DFT results

Compound  Space group  System  Functional  Remark  Theoretical electronic band gap [eV]  experiment
Mg$_4$SSe$_3$  Pm$\bar{3}$m  -1.5% uniaxial strain along [001]  MS2  -  2.41  -
Cd4MgSe5  I-4m2  on the lattice of Cd4MgS5  hybrid DFT (HSE06)  -  2.19  -
β-Al$_2$O$_5$Ti  Cmcm  +0.75% biaxial strain in the (100) plane  AM05  -  3.02  -
Ba6SeSTe4  C2/m  -  PBE0  -  3.01  -
SSeSi  Ima2  at 4 GPa  evGW@r²SCAN  -  3.61  -
Ag$_4$Au  I4/m  -  DFT-PBEsol  -  0.00  -
AgCuHfSe$_3$  Cmcm  -  r²SCAN-L  -  0.47  -
Ga$_2$Ru  Fddd  -  DFT (LDA)  doubtful: the gap is so narrow that the bands may be crossed or inverted  0.14  optical gap 0.85 eV (300 K, direct)